DFT results

compound  functional  remark  result
Im-3m Li(100) on Pn-3m SiC2N4(100), fit 4  r2SCAN+rVV10 with HSE06 band edges  this method failed a lab check: a barrier's change between two metals on one substrate  Φ_Bn 1.03 eV; Φ_Bp 4.53 eV
Cm ScAl3N4(010) [wurtzite (11-20)] on P63mc ZnO(11-20)  r2SCAN+rVV10  -  ideal work of separation (W_sep) 3.71 J/m²; minimum distance across the interface d_min 1.84 Å; interface dipole potential step ΔV -0.832 eV
monoclinic Ga2O3 (100) covered by LaSeF (10-10)  r2SCAN+rVV10 with HSE06 band edges  -  valence band offset (LaSeF relative to Ga2O3) 2.56 eV; conduction band offset (LaSeF relative to Ga2O3) 0.840 eV
ZrMo2 (111) on Be2C (111)  r2SCAN+rVV10  this method failed a lab check: work of separation  ideal work of separation (W_sep) 3.01 J/m²